First-principles data

Zn3Hf3N (space group Fd-3m), substitutional cobalt impurity at the zinc site (12-fold site), 1 in every 12 substituted by MACE-MPA-0 (machine-learned potential) -> substitution energy -0.1 eV
RhLa6Sb2 (space group P31m), substitutional bismuth impurity at the antimony site, 1 in every 6 substituted by r2SCAN (remark: doubtful: it includes the strain energy of another functional's geometry) -> substitution energy 0.5 eV